compound, symmetry, case, functional, remark, result
MgZnSe2, Pmc21, -, PBEsol, -, static permittivity 8.6
KBiSeTe, R3m, -, PET-MAD-S 1.6 (machine-learned potential), -, shear modulus (Hill average) 16.36 GPa; Young's modulus (Hill average) 41.29 GPa; elastic constant C11 53.92 GPa; elastic constant C12 15.75 GPa; elastic constant C13 19.52 GPa; elastic constant C33 42.92 GPa
1T-silicon ditelluride, -, "biaxial ε∥ = -1.2%, (0001) plane", r2SCAN+rVV10, -, strain normal to the (0001) plane 0.768 %
Sr2NF (strontium nitride fluoride), Fd-3m, -, HSE06, -, bulk modulus 60 GPa
ZnHg2S3, Cc, -, Stillinger-Weber (force field), -, shear modulus (Hill average) 22.50 GPa; Young's modulus (Hill average) 61.07 GPa; Poisson's ratio (Hill average) 0.357; longitudinal speed of sound in a polycrystal 3.887 km/s; transverse speed of sound in a polycrystal 1.832 km/s; elastic Debye temperature 215.1 K
Pb2MgSnTe4, P2/m, -, r2SCAN, -, density 6.897 g/cm³; mean distance to the nearest neighbour 3.115 Å; lattice constant a 7.758 Å; lattice constant b 4.491 Å; lattice constant c 7.817 Å; β of the conventional cell 109.3 °
Rb2YSbTe4, P2/m, on the lattice of K2YSbTe4, GW (G0W0 from r2SCAN), -, computed band gap 1.96 eV
Ti4Rh, R-3m, -, r2SCAN, -, energy of formation -0.40 eV/atom
ZrAuPb, P-6m2, -, r2SCAN, -, energy of formation -0.21 eV/atom
Ti3W, Pm-3n, -, TM, -, density of states within about 0.2 eV of the Fermi level 2.068 states/eV per atom
SnGe7C4, P3m1, -, PET-MAD-S 1.6 (machine-learned potential), -, elastic constant C44 66.16 GPa; Poisson's ratio (Hill average) 0.235; Vickers hardness (empirical estimate) 11.04 GPa; longitudinal speed of sound in a polycrystal 5.991 km/s; transverse speed of sound in a polycrystal 3.525 km/s; elastic Debye temperature 462.8 K
CoAg5, Cmmm, -, r2SCAN, not the ground state, density of states within about 0.2 eV of the Fermi level 0.287 states/eV per atom; spin polarisation near the Fermi level -9.34 %; largest spin moment on one atom 2.023 μB
BaAl2AgGe, I4mm, -, HSE06, doubtful: it includes the strain energy of another functional's geometry, energy of formation -0.38 eV/atom
TaNbRuCu, P2/m, -, r2SCAN+rVV10, -, energy of formation -0.09 eV/atom
BaHfP2O8, C2/m, +1.5% uniaxial strain along [001], PBEsol, -, lowest optical phonon at the zone centre (negative if imaginary) 22.75 cm⁻¹; mean electronic relative permittivity 3.023; long-wavelength refractive index (mean over directions) 1.739
Mg2C, Fm-3m, +0.75% biaxial strain in the (110) plane, LDA, -, volume 13.0 Å³/atom
Nb3Rh, Fm-3m, -, r2SCAN, -, density 9.478 g/cm³; mean distance to the nearest neighbour 2.790 Å; lattice constant a 6.443 Å; mean distance from the Rh site to its 8 nearest neighbours 2.790 Å
La2PtS, R-3m, -, PET-OMat-S (machine-learned potential), -, elastic constant C44 19.82 GPa; Poisson's ratio (Hill average) 0.346; longitudinal speed of sound in a polycrystal 3.447 km/s; transverse speed of sound in a polycrystal 1.672 km/s; elastic Debye temperature 186.0 K
CrCdAlF6, P312, -, PBEsol+DMFT, -, largest lasting moment of a d shell in the paramagnet 2.936 μB; largest instantaneous moment of a d shell 3.016 μB
Ag2CdSiSe2S2, Pc, -, MS-PBEl, doubtful: it includes the strain energy of another functional's geometry, energy of formation -0.36 eV/atom
LaCo4Al, Cmmm, -, PBEsol, -, net moment 0.65 μB/atom
Fe4AlGaB4, C2/m, -, PBEsol, doubtful: it relaxed to a cell whose proportions differ from the given one's by over 8%, net moment 0.48 μB/atom
ScCo4Zn, F-43m, "ε_[111] = +3%, uniaxial", PET-OMat-S (machine-learned potential), -, lowest optical phonon at the zone centre (negative if imaginary) 114.4 cm⁻¹
ZrIrCuAl, F-43m, -, SevenNet-l3i5 (machine-learned potential), without LO-TO splitting, top optical phonon 244 cm-1